DFT results

Q: What does TPSS give for orthorhombic TiRuAgPt [Pmmm]?
A: The formation energy is -0.29 eV/atom.

Q: What does r2SCAN+SOC give for rhombohedral BaPdAlGa [R3m]?
A: The formation energy is -0.59 eV/atom.